First-principles data

| Crystal | Space group | Theory | Result |
|---|---|---|---|
| L12 TiPt3 | - | r²SCAN | solar absorptance of a flat surface 40 %; negative of the ratio of the real to the imaginary part of the permittivity at 633 nm 0.00; power reflection coefficient at 633 nm 62 %; T_vis (daylight, 10 nm thick film) 9 %; reflectance difference between polarizations at 633 nm 0 points; intermediate-to-maximum principal plasma frequency ratio 1 |
| LiBePdBr5 | C2/m, #12 | r2SCAN+rVV10 | lowest optic-mode frequency ω_opt,min 19 cm^-1; maximum zone-center phonon frequency with LO-TO splitting 572 cm^-1; total width of the hyperbolic bands 171 cm^-1; frequency of the softest polar mode 154 cm^-1 |
| Sr2H2ICl | P4mm, #99 | r²SCAN | average volume per atom 23.4 Å^3/atom |
| Ca2CeSi5 | Amm2, #38 | r²SCAN | magnetization M 0.00 μB per atom |